DFT results

crystal, space group, functional, mean electron effective mass [electron masses]
cesium rubidium thallium chloride (Cs2RbTlCl4), I4/mmm, r2SCAN, 0.75
LaScCu2O2Te2, P4mm, MS2, 0.84
hafnium germanate (HfGeO4), C2221, MGGAC, 0.70
Cu2ZnI2Cl2, Cmm2, r2SCAN+SOC, 0.28
Sc2Te2O6ClF, Pm, r2SCAN, 1.44
RaBe2AsP, Cmcm, BEEF-vdW, 0.48
LiCu3SSe, P3m1, r2SCAN+SOC, 0.25
cesium rubidium indium bromide (CsRbInBr5), Pmmm, PBEsol+D3(BJ), 0.39